When C14H24Pb2 [C2/m] is calculated with rVV10, the V/N is 10.9 Å^3/atom.